First-principles data

At the one-shot HSE06 on r²SCAN+rVV10 orbitals and geometries level, a free-standing (011) slab of polar orthorhombic (Pca21) Hf0.5Zr0.5O2 with 8 cation layers (peroxo species formed by adding 3 O to each surface of a 37 Å² cell, c-axis polarization, Hf and Zr occupying alternate cation planes) (remark: not checked against measurements; includes the effect of the field from its faces' net charge) shows a surface excess energy per unit area relative to the parent crystal and gaseous O2 at 0 K, averaged over both sides of 2.398 J m-2 and a relative energy (references: bulk monoclinic P21/c and free O2, 0 K) of 767.2 meV per cation.
At the one-shot HSE06 on r²SCAN+rVV10 orbitals and geometries level, a free-standing (101) slab of polar orthorhombic (Pca21) ZrO2 with 5 cation layers (polar axis ∥ c, adsorbate-free) (remark: not checked against measurements; includes the effect of the field from its faces' net charge; it may have no barrier to the lower form; only metastable) shows a slab energy in excess of the bulk crystal divided by the total area of both surfaces of 1.680 J m-2 and an energy with respect to the bulk monoclinic (P21/c) phase of 840.1 meV per cation.
According to r²SCAN on r²SCAN+rVV10 geometries, a free-standing (001) slab of polar orthorhombic (Pca21) HfO2 with 6 cation layers (polar axis c, each side gains 1 HF for every 26 Å² cell, face names follow the film's polarization when cut) (remark: not checked against measurements; the film left that phase as it relaxed, and what it became depends on the search) has a surface excess energy per unit area relative to the parent crystal and gaseous HF at 0 K, averaged over both sides of 0.056 J m-2 and a relative energy (references: bulk monoclinic P21/c and free HF, 0 K) of 76.9 meV per cation.
At the PBEsol on r²SCAN+rVV10 geometries level, a cubic GaN (110) slab model (rock salt, Fm-3m, 10 cation layers, no substrate) ((2×2) cell, 3 H2O(ads)/50 Å² on each side) (remark: not checked against measurements; the film's outer layers changed phase) shows a surface excess energy per unit area relative to the parent crystal and gaseous H2O at 0 K, averaged over both sides of -1.367 J m-2 and an energy with respect to bulk wurtzite (P63mc) and gas-phase H2O at 0 K of 658.6 meV per cation.